- In$_{2}$BAlN$_{4}$ (space group Pm): PBE0@PBE computed E$_{gap}$ 2.57 eV
- Zn2SSe (space group P-4m2): hybrid DFT (HSE06) computed E$_{gap}$ 2.65 eV